At the HSE06@PBE level, ordered MoS0.25Se1.75 (Pm) ([100] axis strained by +2.4%, remaining dimensions unchanged) shows a computed Eg^dir of 1.538 eV.
At the HSE06@PBE level, ZrSiC2 (R3m) shows a computed Eg^dir of 1.813 eV.
At the HSE06@PBE level, Cs2LiSbI6 (Fm-3m) (under biaxial strain of +1.5% in the (001) plane) shows a computed Eg^dir of 2.873 eV.
At the HSE06@PBE level, Bi4O4TeSe (Cmmm) shows a computed Eg^dir of 1.659 eV.